DFT results

Calculations on a gain peak (mostly the O-H stretch of weakly hydrogen-bonded OH bonded to Si; the 2nd highest in wavenumber of 3 such) in the infrared difference spectrum (after less before, reacting groups only, field normal to the surface, 20 cm-1 line width) of the step O-H* + MoOCl4 → O-MoOCl3* + HCl on α-cristobalite SiO2(101) with 4.9 single silanols per nm² (1.6 nm² cell) with r2SCAN+rVV10 (remark: such values missed their lab check in r2SCAN+rVV10; the product may have lower forms) yield a band position (harmonic approximation) of 3749 cm-1. With r2SCAN+rVV10, we obtain for the band of the bend of OH bonded to Ga (the higher in wavenumber of 2 such; one mode per cell) at the reacting site before the step O-ZrCl3* + H2O → O-ZrCl2(OH)* + HCl (earlier: ZrCl4 binds at O-H and loses Cl as HCl) on a-InGaZnO4 surface at a coverage of 6.9 OH/nm² (simulation cell of 1.2 nm²) (remark: such values missed their lab check in r2SCAN+rVV10; one small patch, and a learned potential made the glass; other bonds also changed, which the equation doesn't show) a band position (harmonic approximation) of 1004 cm-1 and an ω_harm (D in place of H) of 742 cm-1. With r2SCAN+rVV10, we obtain for a loss peak (mostly the Si-H stretch of SiH bonded to Ge and two Si) in the infrared difference spectrum (after less before, reacting groups only, field normal to the surface, 20 cm-1 line width) of the step BH3(g) → BH2* + H* (at two bonded surface atoms (bare Ge and bare Ge)) on otherwise H-passivated (110) surface of Si (simulation cell of 1.3 nm²) (remark: the product may have lower forms) a band position (harmonic approximation) of 2129 cm-1.